Simulation summary

r2SCAN predicts that orthorhombic La3Ga3Si (Imm2) has a mean Bader atomic volume of lanthanum of 26.0 Å^3, a mean Bader atomic volume of gallium of 26.0 Å^3 and a mean Bader atomic volume of silicon of 24.7 Å^3.
r2SCAN gives monoclinic Y5ScSe6 (C2/m) a nearest-neighbour Sc–Se distance of 2.78 Å and a nearest-neighbour Y–Se distance of 2.86 Å.